PBE0-D3(BJ)//ωB97X-D3(BJ) run on gas-phase dissociative electron attachment e⁻ + InCl2(SMe) → InCl(SMe) + Cl⁻ (remark: not checked against measurements) finished: thermodynamic energy threshold E_thr at 0 K = 0.19 eV
B2GP-PLYP-D3(BJ)//ωB97X-D3(BJ) run on gas-phase ion-pair formation e⁻ + AlMe2(iPr) → AlMe(iPr)⁺ + CH3⁻ + e⁻ (remark: not checked against measurements) finished: thermodynamic energy threshold E_thr at 0 K = 9.47 eV
CCSD(T)//ωB97X-D3(BJ) run on the gas-phase dissociative ionization e⁻ + WCl4 → WCl3⁺ + Cl + 2 e⁻ (remark: not checked against measurements; a ground state's spin is unsure) finished: thermodynamic energy threshold E_thr at 0 K = 11.99 eV
B2GP-PLYP-D3(BJ)//ωB97X-D3(BJ) run on gas-phase dissociative ionization e⁻ + Rh(MeCp)(CO) → Rh(MeCp)⁺ + CO + 2 e⁻ (remark: not checked against measurements; a ground state's spin is unsure) finished: thermodynamic energy threshold E_thr at 0 K = 8.58 eV
B2GP-PLYP-D3(BJ)//ωB97X-D3(BJ) run on gas-phase dissociative electron attachment e⁻ + GaMe2(OSiMe3) → GaMe(OSiMe3) + CH3⁻ (remark: not checked against measurements) finished: thermodynamic energy threshold E_thr at 0 K = 3.18 eV
PBE0-D3(BJ)//ωB97X-D3(BJ) run on gas-phase dissociative ionization e⁻ + MoCl5(SMe2) → MoCl5⁺ + Me2S + 2 e⁻ (remark: not checked against measurements) finished: thermodynamic energy threshold E_thr at 0 K = 10.08 eV
ωB97M-V//ωB97X-D3(BJ) run on gas-phase dissociative ionization e⁻ + TaCl4(OMe) → TaCl3(OMe)⁺ + Cl + 2 e⁻ (remark: not checked against measurements) finished: thermodynamic energy threshold E_thr at 0 K = 10.32 eV
PBE0-D3(BJ)//ωB97X-D3(BJ) run on gas-phase dissociative electron attachment e⁻ + TiCl(OMe) → Ti(OMe)⁻ + Cl (remark: not checked against measurements) finished: thermodynamic energy threshold E_thr at 0 K = 4.60 eV
CCSD(T)//ωB97X-D3(BJ) run on gas-phase ion-pair formation e⁻ + SiH2(tBu) → SiH(tBu)⁺ + H⁻ + e⁻ (remark: not checked against measurements) finished: thermodynamic energy threshold E_thr at 0 K = 10.04 eV
r2SCAN-D4//ωB97X-D3(BJ) run on gas-phase dissociative ionization e⁻ + V(iPr)Cl3 → VCl3 + iPr⁺ + 2 e⁻ (remark: not checked against measurements) finished: thermodynamic energy threshold E_thr at 0 K = 9.19 eV
PBE0-D3(BJ)//ωB97X-D3(BJ) run on gas-phase ion-pair formation e⁻ + Si(vinyl)Cl → Si(vinyl)⁺ + Cl⁻ + e⁻ (remark: not checked against measurements) finished: thermodynamic energy threshold E_thr at 0 K = 7.80 eV
r2SCAN-D4//ωB97X-D3(BJ) run on electron-impact dissociative attachment of SiF3I gas forming SiF2I and F⁻ (remark: not checked against measurements) finished: thermodynamic energy threshold E_thr at 0 K = 3.27 eV